Simulation summary

[r2SCAN] monoclinic Si5Ge4Sn [No. 8], neutral Ge self-interstitial (Ge_i), 30 atoms per supercell: largest shift of a host atom = 0.180 Å
[PBEsol] (001) monoclinic Hf2Nb2C3 surface [No. 12], film thickness 16.0 Å: surface energy = 2.5 J/m2
[r²SCAN+D3(BJ)] Pt2SSe3 [Cm]: volume = 21 Å³/atom
[PBEsol] (110) tetragonal MnAuAg surface [No. 107], film thickness 7.1 Å: surface energy = 1.2 J/m2
[DD-RSH-CAM] Al3As2Sb [Pm], neutral As vacancy (site 4 of 4), 48-atom cell: calculated widest gap near the Fermi level = 0.629 eV, calculated gap between filled and empty levels = 0.629 eV, net spin moment of the cell = 1 μB, largest spin moment on one atom = 0.093 μB
[rev-vdW-DF2] monoclinic SnWS3Se [No. 12]: energy of formation = -0.4 eV/atom
[r2SCAN] tetragonal WTiO4 [No. 119], N replacing O (N_O) (next to 2 Ti and 1 W), with 12.5% nitrogen (remark: doubtful: the cells may differ in a second way, such as a distortion that only some of them made, so their differences needn't come from the stated change): lattice constant c = 9.145 Å, change in volume per atom = 6.252 %
[r²SCAN+SOC] (110) cubic VRu2Ga surface [No. 225], film thickness 6.3 Å: surface energy = 2.6 J/m2